{"compound": "C2Si2Ta3Ti", "space_group": "P3m1", "method": "rev-vdW-DF2", "remark": "doubtful: it includes the strain energy of another functional's geometry", "energy of formation [eV per atom]": -0.68}